First-principles data

ZrNiO3 (R-3, no. 148), under biaxial strain of +1% in the (10-10) plane / rigid-ion Morse (force field) / energy relative to the unstrained cell: 1.932 meV/atom / mean in-plane stress, positive in tension: 2.612 GPa
Au4Mg3Ca (P4/mmm, no. 123) / BEEF-vdW / density of states within about 0.2 eV of the Fermi level: 0.343 states/eV per atom
TiCdBaSe4 (P4/nbm, no. 125) / SevenNet-0 (machine-learned potential) / energy of formation: -1.28 eV per atom
PbAsO2I (Cmcm, no. 63) / PBEsol / mean electronic relative permittivity: 6.957 / long-wavelength refractive index (mean over directions): 2.638